Calculated properties

B2 Ge1 O4 (Pna2₁); HSE06; computed minimum direct band gap 5.14 eV; computed SOC-corrected band gap 4.74 eV
Ba2HfO4 (I4/mmm), interstitial H; r2SCAN, against HSE06's band edges; donor ionization energy ΔED from the conduction band edge 1.62 eV; defect acceptor level above the valence band edge 3.24 eV; deepest defect energy level (above the VBM or below the CBM, whichever is closer) 1.62 eV; ΔE_form(H_i, q = +1, EF = E_VBM) for a H₂ gas reservoir -1.61 eV
Sr4Bi2Se (I-42d); r²SCAN; heat of formation -1.44 eV per atom
Ti2NbAl3 (Cmmm), (010) surface; r²SCAN; work function φ 4.03 eV
X2-scandium oxyorthosilicate(1 0 1̄); r²SCAN; ionization energy 7.53 eV
Co2Ni (P-3m1); r²SCAN; B0 219 GPa
BeScB3O7 (C2221); HSE06; mean atomic volume 8.0 Å^3/atom
Si4 Sr1 Y3 (Cmcm); r2SCAN+rVV10; heat of formation -0.78 eV per atom